Calculated properties

monoclinic Fr2N2Br (010) surface (C2/m), thickness t = 9.9 Å by optPBE-vdW (remark: doubtful: it includes the strain energy of another functional's geometry) → surface energy per unit area 0.24 J/m^2